Calculated properties

At the SCAN+rVV10 level, cobalt on the zinc site in zinc blende ZnO (on 1 of 16 sublattice sites) shows a total magnetization of the cell of 3 Bohr magnetons and a highest spin moment of any atom of 2.608 Bohr magnetons.
At the sX-LDA level, the (100) surface plane of BaSbO2Cl (space group Cmcm) (d_slab = 11.6 Å) shows an ionisation energy of 5.7 eV.
At the DFT-PBEsol level, the (001) surface plane of Y2Mg (space group Cmcm) (d_slab = 5.4 Å) shows a work function of 3.3 eV.
At the BEEF-vdW level, zinc on the silicon site in Ni3CaSi2 (space group P6/mmm) (on 1 of 12 sublattice sites) (remark: doubtful: it includes the strain energy of another functional's geometry) shows a ΔE_sub of 0.7 eV.